Computed values

Calculations on Ru-site W in marcasite-type RuN₂ (1/8 substitution) with optB86b-vdW yield a density of states within about 0.4 eV of the Fermi level of 0.407 states/eV per atom.

With HSE06, we obtain for the (100) surface plane of In₅N₂PAs₂ (Imm2, orthorhombic) (film thickness 5.9 Å) (remark: doubtful: it includes the strain energy of another functional's geometry) a surface energy of 0.7 J/m².